orthorhombic Zr3NiIr2InGa2 [Amm2]
functional: r²SCAN
EFG Vzz (Ir): 41.8 ×10²¹ V/m²
electric field gradient asymmetry η at the iridium nucleus: 0.14

FeRh2Cu [Fm-3m]
functional: r2SCAN+SOC
magnetocrystalline anisotropy K: 0.50 MJ/m³
E_MCA: 0.16 meV per magnetic atom

BaBi2O4 [C2/m], interstitial Ba
functional: r2SCAN+rVV10 with HSE06 band edges
remark: further charges may be stable
(+/0) defect level above the top of the valence band: 3.69 eV

tetragonal Cs2KRhOF5 [I4mm]
functional: r²SCAN
me*: 9.30 m₀

Ti8Mo2Fe [C2/m]
functional: r²SCAN
mean spins by Hirshfeld partitioning (Fe): 1.15 μB

tetragonal V2MnCoIr2Ga2 [P-4m2]
functional: r2SCAN+SOC
V orbital magnetic moment (spin quantization axis along c): 0.003 Bohr magnetons
Mn orbital magnetic moment (spin quantization axis along c): 0.029 Bohr magnetons
Co orbital magnetic moment (spin quantization axis along c): 0.027 Bohr magnetons
m_orb(V) for M ∥ a: 0.013 Bohr magnetons
m_orb(Mn) for M ∥ a: 0.015 Bohr magnetons
m_orb(Co) for M ∥ a: 0.030 Bohr magnetons

triclinic FeNi3Pt [P-1]
functional: r²SCAN
electric field gradient asymmetry η at the iron nucleus: 0.63
EFG Vzz (Pt): -2.55 ×10²¹ V/m²
electric field gradient asymmetry η at the platinum nucleus: 1

orthorhombic NiIrCuGa [Pmmm]
functional: r²SCAN
EFG Vzz (Ir): -17.4 ×10²¹ V/m²
electric field gradient asymmetry η at the iridium nucleus: 0.46

trigonal TiMo2Se4S2 [P3m1]
functional: r2SCAN+SOC
remark: The undoped crystal's own electrons and holes change the coefficient by 10 μV/K or more up to 10²⁰ per cm³ at 300 K, up to 10²⁰ at 600 K and up to 10²¹ at 900 K, and the second set's often at heavier doping and lower temperature too. Those values, of which some even have their sign reversed, hang on the overlap, and on giving electrons and holes the same relaxation time. r2SCAN can close a real gap. HSE06 gives these bands a gap of 0.05 eV
undoped electrical conductivity over relaxation time along the c axis at 300 K: 0.99 ×10¹⁸ per Ω m s
undoped electrical conductivity over relaxation time along the c axis at 600 K: 1.6 ×10¹⁸ per Ω m s
undoped electrical conductivity over relaxation time along the c axis at 900 K: 3.9 ×10¹⁸ per Ω m s

tetragonal ordered VFeCoGa0.5Al0.5 [P-4m2]
functional: r2SCAN+SOC
magnetocrystalline anisotropy K: 0.0033 MJ/m³
E_MCA: 0.0005 meV per magnetic atom

triclinic Pr2MoB2O9 [P-1], Nb atom occupying a Mo lattice site, at the allowed chemical potentials that minimize its formation energy
functional: r2SCAN with HSE06 band edges
defect formation energy at mid-gap: 1.14 eV

tetragonal MgFeRuP2 [I-4m2]
functional: r2SCAN+SOC
μ_orb of Fe (spins ∥ [103]): 0.013 Bohr magnetons
m_orb(Fe) for M ∥ b: 0.045 Bohr magnetons

tetragonal SrTiN2(001)/B3 AlSb(100) junction
functional: r2SCAN+rVV10
separation work: 1.23 J m-2
minimum distance across the interface d_min: 1.85 Å

monoclinic BaAgBiSe3 [P21/m], hole-type charge carriers
functional: HSE06+SOC
(PF/τ)_max (900 K): 16 ×10¹⁰ W/(m K² s)

Gd0.75Y1.25Ti2O7 [Fd-3m], disordered solid solution
functional: r²SCAN
net magnetic spin moment μ_spin: 0.00 Bohr magnetons per atom

hibonite (CaAl12O19), hole-type charge carriers
functional: HSE06+SOC
(PF/τ)_max (300 K): 4.7 ×10¹⁰ W/(m K² s)
(PF/τ)_max (600 K): 7.0 ×10¹⁰ W/(m K² s)
(PF/τ)_max (900 K): 7.6 ×10¹⁰ W/(m K² s)

Mg2MnNbO6 [P1]
functional: r2SCAN+U
root-mean-square displacement of Mg along one axis at 0 K: 0.050 Å
root-mean-square displacement of Mn along one axis at 0 K: 0.037 Å
root-mean-square displacement of Nb along one axis at 0 K: 0.032 Å
root-mean-square displacement of O along one axis at 0 K: 0.054 Å

GdMg [P4/mmm]
functional: r²SCAN
a* coordinate in CIELAB color space: 3

chalcopyrite ZnSiSb2, P atom occupying a Si lattice site
functional: DD-RSH-CAM
(+/0) defect level above the top of the valence band: 0.70 eV
(+/0) defect level below the bottom of the conduction band: 0.39 eV
(0/−) defect level above the top of the valence band: 0.81 eV
(0/−) defect level below the bottom of the conduction band: 0.28 eV

tetragonal Mn2Co2IrPtGa2 [P-4m2]
functional: r2SCAN+SOC
magnetocrystalline anisotropy K: -1.04 MJ/m³
E_MCA: -0.17 meV per magnetic atom

Fr2EuP2O7 [C2/c]
functional: r2SCAN+U
Curie point temperature: 0.30 K
mean-field critical temperature: 0.45 K
TCW: 0.45 K
spin-wave bandwidth: 0.050 meV
spin-wave stiffness: 0.15 meV Å²
exchange constant A: 0.00 pJ/m

rhombohedral ordered PbZr0.5Ti0.5O3 [R3m], W interstitial, at the allowed chemical potentials that minimize its formation energy
functional: r2SCAN with HSE06 band edges
remark: further charges may be stable
formation energy at the VBM for charge state 0: 7.91 eV
formation energy at the VBM for charge state -1: 11.10 eV
formation energy at the VBM for charge state -2: 14.54 eV

tetragonal ordered W0.5Mo0.5Cr7 [P4/mmm]
functional: r2SCAN+SOC
magnetocrystalline anisotropy K: -0.12 MJ/m³
E_MCA: -0.012 meV per magnetic atom

ScZrAu [Pnma], 197Au Mössbauer spectrum
functional: r²SCAN
nuclear quadrupole splitting of Au: 1.11 mm/s
EFG Vzz (Au): 9.30 ×10²¹ V/m²
electric field gradient asymmetry η at the gold nucleus: 0.89